Computed values

formula; case; method; remark; energy needed to release the adsorbed product into the gas phase [eV]
α-cristobalite SiO₂(101) with 4.9 single Si-OH groups per nm²; reaction O-H* + SiMe2(NMe2)2 → O-SiMe2(NMe2)* + HNMe2 (first ligand exchange), surface supercell of 1.63 nm²; ωB97M-V//r²SCAN+rVV10 with a CCSD(T) cluster correction; "not checked against measurements; includes a rearrangement after desorption; the by-product is still bonded"; -0.50